DFT results

With r²SCAN+rVV10, we obtain for the band of the bend of GeH bonded to three Ge (6 modes per cell) at the reacting site before the step Ge-H* + MoO2Cl2 → Ge-MoO2Cl* + HCl on Ge(100)-(2×1), with one H on each dimer atom (1.3 nm² cell) an intensity-weighted average harmonic wavenumber of 554 cm^-1 and a harmonic frequency with H replaced by D of 395 cm^-1.
With LAK on r²SCAN geometries, we obtain for an O atom (bonded to 1 In, 1 Ga and 2 Zn at 1.91 to 2.19 Å) in a-InGaZnO4 (cooling rate 270 K/ps) (sample 2, generated by quenching, no defect introduced) (remark: such values missed their lab check; a learned potential made the glass) a C_Q(¹⁷O) of -2.27 MHz.
With r²SCAN-D4//ωB97X-D3(BJ), we obtain for the gas-phase dissociation ZnMe(SiMe3) → ZnMe + SiMe3 (remark: not checked against measurements) a D_0 of 2.72 eV.
Calculations on a stack of α-In2Se3 (fourfold side up), α-In2Se3 (fourfold side down) and α-In2Se3 (fourfold side down) (bottom to top) in AcBbA BcCaB CaAbC stacking (stacking order: bottom → top, anions: uppercase) with r²SCAN+rVV10 (remark: not checked against measurements; rough, as the gap is nearly or fully closed) yield a VBM with respect to the top-side vacuum level (at 0.30 of the way from Γ to M) of -6.706 eV, a contribution of layer 1 from the bottom to the valence band maximum of 0.00 %, a contribution of layer 2 from the bottom to the valence band maximum of 0.00 %, a contribution of layer 3 from the bottom to the valence band maximum of 100 %, an E_C(Γ) − E_vac,top of -6.691 eV and a projected weight of the lowest-energy conduction band state on layer 1 from the bottom of 41 %.
With HSE06 ΔSCF, we obtain for a Ga atom (bonded to 3 O at 1.83 to 1.92 Å and 1 N at 1.91 Å; bonded to the added N; 0.5 Å into the amorphous InGaZn4O7 from the interface) at an O vacancy with added NH (charge 0; 1.2 Å into the amorphous InGaZn4O7 from the interface) in a stack of amorphous HfO2 on amorphous InGaZn4O7 (remark: atoms' shifts narrowly missed their lab check; one small model of the interface) a Ga 2p binding energy shift with respect to the same atom without the defect of -0.16 eV.
Calculations on the aqueous cleavage of the Hf-O bond of HfF3-OSi(OH)3 (a cluster model of a silicate of Hf) by water (+3 explicit H2O, pure H2O, hydrolysis) with PBE0-D3(BJ)/SMD//B3LYP-D4 (remark: this method missed its lab check; includes the metal's uptake of water; the metal may hold too few waters; forms with a further bridge, which can be much lower, were left out) yield a ΔG(separated reactants → reactant complex) at 25 °C of -78.5 kJ mol⁻¹ and a G_rel of the product complex (25 °C, reference: infinitely separated reactants) of -51.4 kJ mol⁻¹.
With r²SCAN+rVV10, we obtain for pseudomorphic V on Al(100) (remark: this method missed its lab check on wetting) a differential formation energy per atom of monolayer 1, unstrained bulk metal reference (wetting if negative) of 0.78 eV, a formation energy per atom of monolayer 2 relative to the unstrained bulk metal of 0.03 eV, a formation energy per atom of monolayer 3 relative to the unstrained bulk metal of 0.08 eV, an energy per unit area to cover the bare substrate with one monolayer taken from the bulk metal of 1.57 J m⁻², a mean adatom binding energy in the first ML, gas-phase atom reference (positive = bound) of 4.13 eV and an overlayer-to-subsurface energy difference per atom, E_sub − E_surf, for the first ML capped by one substrate layer of -1.01 eV.
With r2SCAN, we obtain for AlN (wurtzite), Mg content 4.17% and Ge content 4.17% of cation sites (σ = 0, single SQS configuration, Al44Mg2Ge2N48) (remark: the same calculation in r2SCAN+rVV10 missed its lab check) an optical dielectric constant normal to the c-axis of 4.23 and an ε∞ (E ∥ c) of 4.42.
With PBEsol, we obtain for rock salt Al0.75Sc0.25N with Zn on 2.08% of the cation sites and O on 2.08% of the anion sites (stress-free, one quasi-random Al35Sc12ZnN47O cell) (remark: the same calculation in r2SCAN+rVV10 missed its lab check) a ΔE vs. wurtzite (B4) of 85.3 meV per formula unit.
Calculations on iron on the cobalt site (Fe_Co) in fluorite-type CoSi2 with RPBE (remark: not checked against measurements) yield a triply degenerate eigenvalue of the elastic dipole tensor (> 0 for dilatation of the crystal) of 0.7 eV.
Calculations on a Ga atom (bonded to 5 O; 3.93 Å from the defect) at an O vacancy holding one H (charge -1; as H on metal; the missing O was bonded to 4 Ga; nearest metals Ga at 1.9 Å, Ga at 2.1 Å, Ga at 2.2 Å, Ga at 2.3 Å and Ga at 3.2 Å) in Ga2O3 in the amorphous phase with r2SCAN (remark: such values missed their lab check; a learned potential made the glass; metals trap two of the electrons, and in HSE06 such forms are almost never as stable as charge +1) yield a C_Q (e²qQ/h) of ⁷¹Ga of 17.4 MHz and an EFG asymmetry parameter η of 0.63.
With HSE06, we obtain for cobalt on the aluminum site (Co_Al) in zinc-blende AlAs [F-43m] (atoms exchanged with reservoirs of the pure elements) (remark: a hybrid suits this metal reservoir poorly; not checked against measurements) a formation energy with the Fermi level at midgap of 1.14 eV, a lowest-formation-energy charge state at midgap of -1 e, a formation energy E_f of the defect with charge 0 for a Fermi level at the top of the valence band of 1.82 eV and a formation energy E_f of the defect with charge -1 for a Fermi level at the top of the valence band of 2.18 eV.